Computed values

Q: What does DFT-r2SCAN give for Mg4IrGe (C2/c)?
A: The absorption of a small sphere in water (400 to 700 nm) is 17 μm²/μm³ and the absorption of a small sphere in water (700 to 1350 nm) is 5.4 μm²/μm³.

Q: What does DFT-r2SCAN give for Y$_{3}$TiGa$_{12}$ (#123)?
A: The absorption of a small sphere in water (400 to 700 nm) is 11 μm²/μm³ and the absorption of a small sphere in water (700 to 1350 nm) is 3.9 μm²/μm³.